DFT results

Q: What does PBEsol ΔSCF on r2SCAN+rVV10 geometries give for a C atom (in C5H9O2; bonded to 2 C and O) of reacted acetylacetone (enol) (turned into C5H9O2 (with H from the slab, on Si)) on α-cristobalite SiO2(101) with 4.9 Si-H per nm² (coverage 0.61 per nm²) (remark: not checked against measurements; other products may be lower)?
A: The C 1s core-level binding energy shift ΔE_B referenced to C bonded to O and 2 C in the free Hacac molecule (1.31, 1.38 and 1.49 Å from its heavy neighbors) is -1.42 eV.

Q: What does PBEsol ΔSCF on r2SCAN+rVV10 geometries give for a C atom (in a molecule with no bond to the surface; bonded to 3 C and Ru; one of 2 alike) of intact adsorbed Ru(EtCp)2 on amorphous HfO2 with 6.7 OH per nm² (coverage 0.84 per nm²) (remark: not checked against measurements; one small patch, and a learned potential made the glass)?
A: The core-level C 1s binding-energy shift (relative to C bonded to 3 C and Ru in gaseous Ru(EtCp)2) is -0.74 eV.